Computed values

| Compound | Space group | Case | Functional | Result |
|---|---|---|---|---|
| orthorhombic AlLiNa<sub>2</sub>P<sub>2</sub> | Cmce | 300 K | r²SCAN | a-axis phonon thermal conductivity κ<sub>ph</sub> 4.3 W m-1 K-1; κ<sub>lat</sub> (b axis) 2.4 W m-1 K-1; κ<sub>ph</sub> ∥ c 4.1 W m-1 K-1 |
| monoclinic BiGdSr<sub>2</sub>O<sub>6</sub> | P2<sub>1</sub>/c | 600 K | r²SCAN | lattice thermal conductivity (k<sub>L</sub>) 1.7 W m-1 K-1; isotopically pure κ<sub>ph</sub> 1.7 W m-1 K-1; lattice thermal conductivity κ<sub>L</sub> for 100 nm grains 1.5 W m-1 K-1; lattice contribution to the thermal diffusivity 0.67 mm²/s; volumetric specific heat at constant volume 2.61 MJ/(m³ K); anharmonic phonon linewidth as a percentage of phonon frequency (weighted by heat capacity) 7.3 |
| tetragonal AlAgSiTe<sub>4</sub> | I-4 | 600 K | r2SCAN+rVV10 | lattice thermal conductivity (k<sub>L</sub>) 1.2 W m-1 K-1; isotopically pure κ<sub>ph</sub> 1.2 W m-1 K-1; lattice thermal conductivity κ<sub>L</sub> for 100 nm grains 0.85 W m-1 K-1; lattice contribution to the thermal diffusivity 0.89 mm²/s; volumetric specific heat at constant volume 1.34 MJ/(m³ K); anharmonic phonon linewidth as a percentage of phonon frequency (weighted by heat capacity) 3.3 |
| ZnInCrSe4 | Imma | at 300 K | r²SCAN | a-axis phonon thermal conductivity κ<sub>ph</sub> 5.0 W m-1 K-1; κ<sub>lat</sub> (b axis) 4.3 W m-1 K-1; κ<sub>ph</sub> ∥ c 4.6 W m-1 K-1 |
| rhombohedral NdRbSe<sub>2</sub> | R-3m | 300 K | r2SCAN+rVV10 | lattice thermal conductivity (k<sub>L</sub>) 3.2 W m-1 K-1; isotopically pure κ<sub>ph</sub> 3.3 W m-1 K-1; lattice thermal conductivity κ<sub>L</sub> for 100 nm grains 2.5 W m-1 K-1; lattice contribution to the thermal diffusivity 2.6 mm²/s; volumetric specific heat at constant volume 1.25 MJ/(m³ K); anharmonic phonon linewidth as a percentage of phonon frequency (weighted by heat capacity) 1.2 |
| SrCaS2 | P4/nmm | at 300 K | r2SCAN+rVV10 | a-axis phonon thermal conductivity κ<sub>ph</sub> 12 W m-1 K-1; κ<sub>lat</sub> (b axis) 12 W m-1 K-1; κ<sub>ph</sub> ∥ c 7.1 W m-1 K-1 |
| monoclinic CrAlLa<sub>3</sub>S<sub>7</sub> | P2<sub>1</sub> | 300 K | r²SCAN | lattice thermal conductivity (k<sub>L</sub>) 0.99 W m-1 K-1; isotopically pure κ<sub>ph</sub> 0.99 W m-1 K-1; lattice thermal conductivity κ<sub>L</sub> for 100 nm grains 0.79 W m-1 K-1; lattice contribution to the thermal diffusivity 0.60 mm²/s; volumetric specific heat at constant volume 1.64 MJ/(m³ K); anharmonic phonon linewidth as a percentage of phonon frequency (weighted by heat capacity) 3.3 |
| orthorhombic lanthanum yttrium sulfide | Pnma | 300 K | r2SCAN+rVV10 | a-axis phonon thermal conductivity κ<sub>ph</sub> 1.5 W m-1 K-1; κ<sub>lat</sub> (b axis) 1.2 W m-1 K-1; κ<sub>ph</sub> ∥ c 1.2 W m-1 K-1 |